crystal & symmetry & method & result \\
\hline
CsMnPO3F3 & C2221 & r2SCAN+U & mean electron mass 7.70 electron masses \\
Sc4PdPt2 & R-3m & r²SCAN & field gradient Vzz (Pd) 0.17 ×10²¹ V/m²; field gradient's asymmetry (Pd) 0.00; quadrupole coupling size (Pd) 2.71 MHz; highest NQR line (Pd) 0.813 MHz \\
Ca3Cu2Zn2P4 & P-3m1 & HSE & computed band gap 0.65 eV \\
TbRh2Si2 & I4/mmm & r²SCAN & interband ε2 (0.5 eV) 44; interband ε2 (0.75 eV) 38; interband ε2 (1 eV) 36; interband ε2 (1.25 eV) 24; interband ε2 (1.5 eV) 22; interband ε2 (2 eV) 17 \\
Ni8Ge2B3 & Pmmn & r²SCAN & elastic constant (C44) 95.3 GPa; elastic constant (C55) 95.4 GPa; elastic constant (C66) 132 GPa \\
BaCuAs2O7 & P21/c & r²SCAN & bulk modulus 56 GPa \\
MnNi2Cu & P4/mmm & r²SCAN & mean Bader basin volume (Mn) 10.6 Å³; mean Bader basin volume (Ni) 12.2 Å³; mean Bader basin volume (Cu) 11.2 Å³ \\
MnPt6Cu & P4/mmm & r²SCAN & quadrupole coupling size (Cu) 2.07 MHz; highest NQR line (Cu) 1.04 MHz \\
Ca2BiHfO6 & R3 & r²SCAN & volume 14.0 Å³ per atom \\
Mn4AlGe & Pmc2_1 & r²SCAN & energy of formation -0.17 eV per atom \\
MgIn2SnO6 & R3 & HSE & computed band gap 3.45 eV \\
Y2CrZnAs2O2 & P-4m2 & r²SCAN & mean Bader charge (Y) 2.14 e; mean Bader charge (Cr) 0.82 e; mean Bader charge (Zn) 0.38 e; mean Bader charge (As) -1.31 e; mean Bader charge (O) -1.43 e \\